According to r2SCAN meta-GGA, DyCoSn (Pnma) has a mean Dy Bader volume of 17.7 Å^3, a mean Co Bader volume of 17.6 Å^3 and a mean Sn Bader volume of 27.2 Å^3. According to r2SCAN meta-GGA, La₂PdCu₃As₄ (P4̄m2, #115) has a reflectivity (450 nm) of 51 %, a reflectivity (550 nm) of 51 %, a reflectivity (633 nm) of 52 % and a reflectivity (650 nm) of 52 %.